MnNi₃O₄ in P2/m, no. 10, +2% biaxial strain in the (001) plane | PBEsol | volume 9.3 Å³/atom
Pt₄GeSi₃ in Cmc2₁, no. 36, +0.5% biaxial strain in the (001) plane | PBEsol | volume 15.4 Å³/atom